First-principles data

We ran B3LYP-D4/C-PCM on the third transition state in the aqueous cleavage of the Si-C bond of SiF3-CH3 (a cluster model of a low-k organosilicate) by water (6 further explicit waters, in pure water, associative path; at this point: Si-C breaks and H transfer) and found that its Si-C distance (bond to the leaving group) is 2.054 Å and its magnitude of the imaginary frequency is 1132 cm-1.
We ran ωB97X-D3(BJ) on the homogeneous gas reaction in which SiHCl(CH$_3$)$_2$ and BH$_3$ swap ligands to yield SiH$_2$ClCH$_3$ and BH$_2$CH$_3$ and found that its Si-C distance (reacting bond in the first reactant) is 1.86 Å, its Si-C Mayer bond order (reacting bond in the first reactant) is 1.13, its Hirshfeld charge on the Si in the first reactant is 0.37 e, its B-H distance (reacting bond in the second reactant) is 1.20 Å, its B-H Mayer bond order (reacting bond in the second reactant) is 0.98 and its Hirshfeld charge on the B in the second reactant is 0.18 e.